Calculated properties

According to DD-r2SCANH with spin-orbit coupling, massicot (PbO) has a minimum direct energy gap less the fundamental gap with the dielectric-dependent hybrid DD-r²SCANH of 0.41 eV.
At the DD-r2SCANH with spin-orbit coupling level, orthorhombic Hg$_3$Zn$_3$Se$_4$S$_2$ (Fdd2, No. 43) shows a minimum direct energy gap less the fundamental gap with the dielectric-dependent hybrid DD-r²SCANH of 0.00 eV.